Sc₃Hf₃Ti₂N₈ (space group R3̄m) by BLYP (remark: doubtful: it includes the strain energy of another functional's geometry) => mixing energy relative to Sc₃Hf₅N₈ and Sc₃Ti₅N₈ in the R3̄m structure 13.02 meV per atom